Calculated properties

- aqueous-phase HF attack cleaving the Ta–N linkage of the TaO(OH)2-NHTaO(OH)2 cluster representing an oxidized tantalum nitride surface, 3 additional explicit H₂O, etchant at 1 mol L⁻¹, path starting with binding of the new group at the metal center: r²SCAN-D4/SMD//B3LYP-D4 (remark: this method missed its lab check; includes the metal's uptake of water; the metal may hold too few waters; forms with a further bridge, which can be much lower, were left out) G(reactant complex) − G(separated reactants) at 25 °C -103.9 kJ/mol, Gibbs free energy of the first transition state (Ta-F bond formation and H transfer) relative to the separated reactants at 25 °C -92.0 kJ/mol, relative free energy of the pre-cleavage intermediate carrying a new non-aqua ligand on the metal (25 °C, sum of isolated reactants set to zero) -152.8 kJ/mol, free-energy change from the separated reactants to the second transition state (Ta–N bond scission accompanied by hydrogen transfer) at 25 °C -105.6 kJ/mol
- TiN(111) capped by a complete NH layer occupying the next N layer's sites, reaction N-H* + Sn(NMe2)4 → N-Sn(NMe2)3* + HNMe2 (first ligand exchange), 0.93 nm² supercell: rev-vdW-DF2//r²SCAN+rVV10 (remark: not checked against measurements) reaction energy with both reactants and products at infinite separation -0.91 eV, E_rxn with the gaseous product still adsorbed, relative to the separated reactants -1.27 eV, E_des (product) 0.36 eV
- indium zinc oxide (amorphous, 1 In per 2 Zn), O atom (neighbours Zn at 1.92 Å (which has 3 O), Zn at 1.93 Å (4 O), Zn at 1.97 Å (4 O), Zn at 2.13 Å (5 O); 3.31 Å from the defect) at an O vacancy (charge +2; the missing O was bonded to 1 In and 3 Zn; nearest metals Zn at 2.3 Å, In at 2.4 Å, Zn at 2.8 Å, Zn at 2.9 Å and Zn at 3.0 Å), broadening of 1 eV, energy axis shifted so the ZnO peak matches experiment: r²SCAN with half a core hole (remark: not checked against measurements; a learned potential made the glass) O K-edge absorption intensity at the top of peak 1 of 2 (as a cross section) 1.05 Mb, O K-edge XANES peak height (absolute cross section, 2nd of 2 peaks) 0.98 Mb
- pristine copper (111) substrate, Cl atom (in Cl4Ta; bonded to Ta) of the adsorbed product of the step TaCl5 → TaCl4* + Cl*, θ = 1.14 nm⁻²: r²SCAN on r²SCAN+rVV10 geometries (remark: the product may have lower forms) Cl Bader charge (ground state) -0.53 e, Bader charge on Cl in the core-hole state, including the charge of the hole 0.03 e, gain in QTAIM electron population of the adsorbate due to the core hole (exaggerates the charge transfer) 0.81
- Mo in Im-3m, randomly placed V atoms on Mo sites, 6.0 per 100 lattice sites: r²SCAN on PBEsol geometries N(EF) 0.48 states/(eV atom)
- gaseous ScBr2(NH2), name: amidodibromoscandium: binary-encounter-Bethe (BEB) theory on G0W0 levels//ωB97X-D3(BJ) (remark: not checked against measurements) total electron ionization (EI) cross-section maximum 15.2 Å², E(σ_max) for electron-impact ionization 64 eV
- free-standing (100) slab of tetragonal (P42/nmc) HfO2 with 8 cation layers, Miller indices refer to a 3.6 × 3.6 × 5.2 Å cell, 2×1 supercell, clean surfaces: r²SCAN on r²SCAN+rVV10 geometries (remark: not checked against measurements; it may have no barrier to the lower form; only metastable) surface energy (mean of both faces) 1.80 J m⁻², energy with respect to the bulk monoclinic (P21/c) phase 663.4 meV per cation, size of the vacuum-level shift from one face to the other 1.61 eV
- MoN in Pnma, interstitial B, another low site, B next to 3 N, 1.65 Å from the nearest ideal N site: r²SCAN+rVV10 on rescaled r²SCAN geometries (remark: not checked against measurements) energy above the r2SCAN most stable configuration, 1-fold N-coordinated B with host N shifted from its lattice positions, ZPE not included 0.07 eV
- amorphous In-Ga-Zn oxide (In:Ga:Zn = 5:1:6), O atom (of a hydroxyl; neighbours In at 2.24 Å (which has 6 O), In at 2.28 Å (6 O), In at 2.34 Å (6 O); H at 0.996 Å; 1.0 Å from the defect) at interstitial H (charge +1; as a hydroxyl; nearest metals Zn at 2.4 Å, In at 2.5 Å, In at 2.6 Å, In at 2.7 Å and In at 3.0 Å), 1 eV broadening, energy scale calibrated to ZnO's measured peak: r²SCAN with a full core hole (remark: such values missed their lab check; a learned potential made the glass; the structure isn't a minimum in HSE06) O K-edge absorption threshold (taken at a cross-section of 0.25 Mb) 533.29 eV, centre of gravity of the oxygen K-edge X-ray absorption spectrum over 528–548 eV 539.25 eV, photon energy of the 1st of 2 absorption maxima at the oxygen K edge 535.0 eV, energy of the 2nd of 2 peaks in the O K-edge XANES 539.1 eV
- B at the Ir(111)/N-terminated wurtzite AlN(000-1) coincidence interface, A = 0.77 nm² per solute, coincidence lattice of 4:3 surface meshes, azimuthal rotation 30°, AlN strained by 1% and 1%: r²SCAN (remark: not checked against measurements; an idealized interface, with no sites tried inside the AlN) segregation energy at the most stable site, relative to an interstitial site in bulk Ir (negative = favorable segregation) -1.36 eV
- In-Ga-Zn oxide (amorphous, 1:3:2 metal atomic ratio), O atom (neighbours Zn at 1.89 Å (which has 3 O), Zn at 1.96 Å (4 O), Zn at 2.00 Å (4 O), Zn at 2.10 Å (4 O); 2.46 Å from the defect) at an O vacancy (charge +2; the missing O was bonded to 1 In, 1 Ga and 2 Zn; nearest metals Ga at 1.9 Å, Zn at 2.3 Å, Zn at 2.3 Å, In at 2.8 Å and Zn at 3.4 Å): r²SCAN with a full core hole (remark: such values missed their lab check; a learned potential made the glass) O K-edge absorption onset shift relative to the same atom without the defect -0.08 eV, O K-edge XANES centroid shift (same atom, with defect minus without) -0.42 eV
- clean monoclinic ZrO2(-111) surface, F atom (bonded to Xe) of intact adsorbed XeF2, θ = 0.75 nm⁻²: HSE06 ΔSCF on r²SCAN+rVV10 geometries (remark: its lab check passed, but had no case like this; at best metastable, as a reacted form is lower; less sure, as electrons probably drifted into a level that the hole pulls down) BE(F 1s) relative to E_vac of the surface prior to adsorption (single-line experimental calibration) 690.47 eV
- indium gallium oxide (amorphous, 1 In per 2 Ga), Ga atom (bonded to 6 O; 3.73 Å from the defect) at an O vacancy holding one H (charge +1; as H on metal; the missing O was bonded to 2 In and 1 Ga; nearest metals Ga at 1.9 Å, In at 2.7 Å, Ga at 3.0 Å, Ga at 3.2 Å and In at 3.2 Å): r²SCAN (remark: such values missed their lab check; a learned potential made the glass) quadrupole interaction constant C_Q of the ⁷¹Ga nucleus 15.3 MHz, quadrupole asymmetry parameter η 0.19
- gaseous Hf(MeCp)(NMe2)3, name: tris(dimethylamido)(methylcyclopentadienyl)hafnium: binary-encounter-Bethe (BEB) theory on G0W0 levels//ωB97X-D3(BJ) (remark: not checked against measurements) total electron impact ionisation cross-section at 50 eV 45.2 Å², total electron impact ionisation cross-section at 70 eV 47.3 Å², total electron impact ionisation cross-section at 100 eV 45.7 Å², total electron impact ionisation cross-section at 200 eV 35.9 Å², total electron impact ionisation cross-section at 500 eV 20.9 Å², total electron impact ionisation cross-section at 1000 eV 12.6 Å²
- hafnon (hafnium orthosilicate), N on the O site complexed with a Si-on-Hf antisite, charge 0, spin 1/2, about Cs symmetry, nucleus: O with 1 Si at 1.59 Å and 1 Hf at 1.99 Å, 2.83 Å from the atom with the most spin, mean of 2 alike: PBEsol on HSE06 geometries isotropic ¹⁷O hyperfine constant A_iso -2.00 MHz, ¹⁷O dipolar hyperfine coupling T (A∥ = a_iso + 2T) -2.79 MHz, electric quadrupole interaction constant eQV_zz/h of O-17 -3.26 MHz, ∫(ρ↑ − ρ↓) dV over the atom's Voronoi cell 0.015 electrons
- amorphous In-Zn oxide (In:Zn = 5:1), O atom (bonded to 4 In; 3.50 Å from the defect) at an O vacancy holding two H (charge +2; as one H on metal and a hydroxyl; the missing O was bonded to 2 In and 1 Zn; nearest metals Zn at 1.8 Å, In at 2.2 Å, In at 2.5 Å, In at 3.4 Å and In at 3.4 Å): r²SCAN (remark: not checked against measurements; a learned potential made the glass; without the cell's charged background, about 0.2 eV higher per unit of positive charge; with the core hole its sign may differ) initial-state O 1s core-level shift (CLS) from the mean O binding energy in the defect-free film 0.37 eV, initial-state contribution to the O 1s binding energy shift, referenced to the same atom with no defect present 0.07 eV